Computed values

Calculations on intact adsorbed SiH2(NMe2)2 on clean (010)-oriented NiSi surface (Pnma convention, b shorter than a and c) (adsorbate coverage of 0.89 per nm²) with r2SCAN on r2SCAN+rVV10 geometries (remark: the thin slab distorts; the surface is metastable, as it has a lower form) yield a surface work function in the presence of the adsorbate of 3.40 eV. Calculations on the gas-phase reaction MoO2Br2 → MoO2Br + Br with a collision-limit estimate on PBE0-D3(BJ) with Lindemann falloff (remark: not checked against measurements) yield an upper bound on the rate constant as log10(k/s⁻¹), 300 °C, 100 Pa N2 of -16.1. Calculations on orthorhombic LiIr3 [#44] (relaxed using the r2SCAN functional, a the shortest axis and b the longest) with LAK yield an a-axis ρ₀λ figure of merit in the constant-mean-free-path approximation of 5.63 ×10⁻¹⁶ Ω m², a product of bulk resistivity and electron mean free path for current along b, with constant mean free path of 11.1 ×10⁻¹⁶ Ω m², a resistivity–mean free path product for transport along c, constant-λ approximation of 8.76 ×10⁻¹⁶ Ω m² and a resistivity × mean free path (constant MFP, based on direction-averaged conductivity) of 7.86 ×10⁻¹⁶ Ω m². With PBEsol, we obtain for Au_5 cluster on graphene (lowest-energy structure found, unreacted with the surface) (remark: the same calculation in r2SCAN+rVV10 missed its lab check; a larger cell may hold a lower, longer shape) a −E_form per atom of the adsorbed cluster, relative to isolated adatoms (positive = stable) of 1.71 eV, a single-atom removal energy, referenced to an isolated adatom on the surface of 2.11 eV, a formation energy per atom relative to the bulk metal of 1.62 eV, a per-atom atomisation energy of the adsorbed cluster into gas-phase atoms, leaving the clean slab of 2.12 eV and a dissociation energy into adsorbed 3-atom and 2-atom clusters of 1.89 eV. Calculations on the gas-phase dissociative ionization e⁻ + Ti(CH2SiMe3)Cl3 → TiCl3⁺ + CH2SiMe3 + 2 e⁻ with B2GP-PLYP-D3(BJ)//ωB97X-D3(BJ) (remark: not checked against measurements) yield a reaction threshold energy from thermochemistry at 0 K of 11.34 eV. With transition-state theory with Eckart tunneling on ωB97M-V//ωB97X-D3(BJ), we obtain for the gas-phase proton-transfer reaction TaBr5 + HCOOH → Ta(HCOO)Br4 + HBr (remark: this method missed its lab check on rates; overstated, as the saddle lies below the reactants; another path may be far faster) a base-10 logarithm of the high-pressure-limit probability of reaction per collision at 100 °C of -3.6, a base-10 logarithm of the high-pressure-limit probability of reaction per collision at 200 °C of -3.9, a base-10 logarithm of the high-pressure-limit probability of reaction per collision at 300 °C of -4.0 and a base-10 logarithm of the high-pressure-limit probability of reaction per collision at 400 °C of -4.0. Calculations on Fe_i in cubic BAs [#216] with r2SCAN with HSE06 band edges (remark: a lower state may be missing; such peaks were too low in GaN) yield a vertical emission energy for radiative electron capture by the +1 state of 1.31 eV. Calculations on the (V_Co + W_Co) complex in fluorite-type CoSi2 [#225] (at the global minimum of its migration energy profile) with PBEsol (remark: not checked against measurements) yield a lowest principal elastic dipole moment (positive sign: defect expands the lattice) of 3.9 eV, a second-largest principal component of the elastic dipole tensor (positive if the defect expands the lattice) of 8.3 eV and a P_1 (elastic dipole principal values ordered P_1 ≥ P_2 ≥ P_3, positive for dilatation of the crystal) of 8.9 eV. With r2SCAN+rVV10, we obtain for ZrO2 in the tetragonal P42/nmc phase with 3.12% zinc and 3.12% molybdenum substitution on the cation sublattice (0 GPa, Zr30ZnMoO64 quasirandom supercell, single configuration) a crystal volume per cation-sublattice site of 33.58 Å³. Calculations on N_O in monoclinic Ga2O3 (O site surrounded by 3 Ga atoms averaging 1.87 Å away, m_tot(q = 0) = 1 μB, m_tot(q = -1) = 0 μB, q = -1 not in its ground-state configuration) with HISS (remark: such barriers missed their lab check, and real ones can be far lower) yield a classical electron capture barrier at charge 0 from the configuration coordinate diagram of 0.05 eV and an activation barrier for capture of an electron at charge 0, Marcus model of 0.05 eV. With ωB97M-V/SMD//B3LYP-D4, we obtain for the first transition state (TS1) of Si–O bond cleavage by H2O, assisted by HF, in the Si(OH)3-OSiH3 cluster model of SiO2 in water (3 further explicit waters, etchant at 1 mol/L, associative path; at this point: Si-O forms) a Si(central)–O(leaving) Wiberg index of 0.66, an IAO partial charge of the central Si of 1.91 e, a partial charge on the leaving oxygen from intrinsic atomic orbital analysis of -1.03 e and a Wiberg index of the developing Si···O bond of 0.22. Calculations on a pair of neutral He and Li atoms in vacuum (lowest state found, referenced to the free atoms) with scalar-relativistic Hartree-Fock (remark: not checked against measurements) yield a pair potential V(r) at r = 0.25 Å of 138.7 eV, a pair potential V(r) at r = 0.3 Å of 103.0 eV, a pair potential V(r) at r = 0.35 Å of 78.76 eV, a pair potential V(r) at r = 0.4 Å of 61.11 eV, a pair potential V(r) at r = 0.45 Å of 47.75 eV and a pair potential V(r) at r = 0.5 Å of 37.43 eV.